Computed values

DFT (PBEsol) run on Pd-Ni-Au compound Pd9Ni2Au (#123) finished: density of states within about 0.4 eV of the Fermi level = 1.488 states/eV per atom, spin polarisation near the Fermi level = -33.46 %, largest spin moment on one atom = 0.860 μB
DFT (PBEsol) run on Y4GaTeSe2 (#10), neutral Y monovacancy (next to 1 Ga, 3 Se and 2 Te), 32-atom cell, from the pure elements finished: defect formation energy = 2.03 eV
HSE06 hybrid DFT run on rubidium palladium silver fluoride (Rb2PdAgF6) (#139), neutral Rb interstitial, 30-atom cell finished: density of states within about 0.4 eV of the Fermi level = 0.096 states/eV per atom
DFT-LDA run on NaGeP(11-20) surface (#186), 7.2 Å film finished: ionization potential = 3.85 eV